First-principles data

HSE06 hybrid DFT gives the fluorine–nitrogen-vacancy complex in the vicinity of the Si(001)–Si3N4 interface (0.3 Å from interface 1 on the amorphous Si3N4 side) (remark: one site in one model; a nearby site is lower; a lower state of another sort isn't counted; the defect moves or rebonds away from this site; includes a wider rearrangement of the stack; not checked against measurements) a binding energy with respect to atomic F (positive = exothermic binding), q = +1 → +1 of 7.22 eV and a F detachment energy to a free atom (electron chemical potential at the Si valence band top, positive if bound) of 7.59 eV.

HSE06 hybrid DFT gives N_O with added F near the a-Al2O3/a-InGaZnO4 interface (6.5 Å from interface 1 on the amorphous InGaZnO4 side) (remark: one site in one model; includes a wider rearrangement of the stack; its depth differs with its charge; an unsure charge correction; not checked against measurements) a binding energy with respect to atomic F (positive = exothermic binding), q = +4 → +4 of 4.31 eV.

HISS gives an N vacancy plus F close to the interface between Al2O3 and the (0001) face of GaN (Al2O3/GaN interface 1, gallium-polar (0001) orientation of the GaN, 4.1 Å into the GaN) (remark: one site in one model; not checked against measurements) a binding energy with respect to atomic F (positive = exothermic binding), q = +2 → +2 of 6.50 eV, a binding energy with respect to atomic F (positive = exothermic binding), q = +1 → +1 of 4.11 eV, a binding energy with respect to atomic F (positive = exothermic binding), q = 0 → 0 of 4.70 eV, a binding energy relative to an isolated F atom (positive if bound) with the Fermi level at the valence band maximum of GaN of 5.58 eV, a BE w.r.t. free F atom (positive = bound, midgap E_F in GaN) of 5.34 eV and a BE w.r.t. free F atom (positive = bound, E_F at GaN CB edge) of 4.18 eV.

HSE06 hybrid DFT gives a Ge dangling bond (backed by three Ge) with added F near the interface of GeO2 on Ge(001) (1.5 Å into the Ge from interface 2) (remark: one site in one model; the site was built around H, so may be tight; a lower structure may be missing; not checked against measurements) a binding energy with respect to atomic F (positive = exothermic binding), q = 0 → 0 of 4.55 eV, a F detachment energy to a free atom (electron chemical potential at the Ge valence band top, positive if bound) of 4.55 eV, an energy required to remove F as a free atom with E_F at the center of the Ge bandgap of 4.24 eV and a F binding energy with respect to the isolated atom, Fermi energy at the conduction-band edge of Ge (positive if binding is favourable) of 3.90 eV.